Simulation summary

Calculations on the (001) surface of Hf6Cd4Tl2N3 (C2/m) (slab: large) with DFT (r2SCAN) yield an O adsorption energy (r2SCAN) of 0.23 eV.